RbOH (Cmcm) (+3% shear strain between [010] and [001]) was studied in DFT-PBE, where its mean electron mass equals 0.48 m_e.

β-silicon tetrabromide (under 1 GPa pressure) was studied in r²SCAN+D3(BJ), where its mean electron mass equals 0.70 m_e.

ordered Ge0.25Si0.75O2 (P-4m2) was studied in rSCAN, where its mean electron mass equals 0.58 m_e.

GaBO2S (Ima2) was studied in DFT-PBEsol, where its mean electron mass equals 0.36 m_e.

quartz-type beryllium fluoride (P3121) was studied in GLLB-SC, where its mean electron mass equals 0.72 m_e.

CrSi2 (P6422) (-2.4% uniaxial strain along [0001]) was studied in DFT (LDA) (remark: doubtful: the gap is so narrow that the bands may be inverted), where its mean electron mass equals 0.81 m_e. When unstrained CrSi2 (C40, P6222) is measured, the electron mass is 12 m_e (density-of-states).

Within DFT-PBE, ZnGeN2 (zinc germanium nitride) (Pna21) (lattice parameters set to ZnSiN2 values) is found to have a mean electron mass of 0.22 m_e.

Within PBE+D3(BJ), ordered GeS0.25Se1.75 (C2) (+0.5% biaxial strain parallel to (010)) is found to have a mean electron mass of 1.50 m_e.

Within DFT-PBE, YAlO3 (yttrium orthoaluminate) (R32) ([0001] axis strained uniaxially by -1%) is found to have a mean electron mass of 0.51 m_e.

NaNbS2 (P63/mmc) (-3% biaxial strain parallel to (10-10)) was studied in DFT-PBEsol (remark: doubtful), where its mean electron mass equals 0.62 m_e.

HfSiC2 (P63mc) (-1.6% biaxial strain parallel to (0001)) was studied in DFT-PBEsol (remark: doubtful), where its mean electron mass equals 0.28 m_e.

Within r²SCAN+D3(BJ), ordered Sr0.5Ca0.5TiO3 (I-42m) (shear strain of +1.5% between the [100] and [001] directions) is found to have a mean electron mass of 0.82 m_e.

ordered Cs0.5Rb2.5AuGe4 (Pmm2) was studied in DFT-PBEsol, where its mean electron mass equals 0.65 m_e.

ScGaO3 (I4/mcm) was studied in DFT-PBE, where its mean electron mass equals 1.65 m_e.

ZrSiO4 (P2) was studied in DFT-PBEsol, where its mean electron mass equals 1.92 m_e.

Within DFT-r2SCAN, Ti4Pt3NiGe4 (R3m) (-1.5% biaxial strain parallel to (0001)) (remark: doubtful) is found to have a mean electron mass of 2.19 m_e.

Within DFT-PBE, NbSe2Br2 (C2/m) (+3.6% (001) biaxial strain, out-of-plane dimension fixed) is found to have a mean electron mass of 0.61 m_e.

Within LAK, β-silicon nitride is found to have a mean electron mass of 0.50 m_e. Experimentally, Si3N4 (amorphous) has an electron mass of 0.5 m_e (film, approximate value).

Within DFT (LDA), ordered MgGe0.5Si0.5O3 (R3) is found to have a mean electron mass of 0.41 m_e.

tetragonal PTO (P4mm) (+1.6% biaxial strain parallel to (110)) was studied in PBE+U (remark: doubtful), where its mean electron mass equals 0.95 m_e.

Sc2ZnSiO6 (P21/c) was studied in DFT (LDA), where its mean electron mass equals 2.11 m_e.

A free-standing 2D crystal of ordered MoS0.5Se1.5 (isotropic in-plane strain of -1.6%) was studied in DFT-PBEsol (remark: doubtful), where its mean electron mass equals 0.84 m_e.

HfZr3O8 (Pmmm) was studied in vdW-DF-C09, where its mean electron mass equals 0.77 m_e.

Within DFT-PBE, YLuSi2O7 (C2) is found to have a mean electron mass of 0.49 m_e.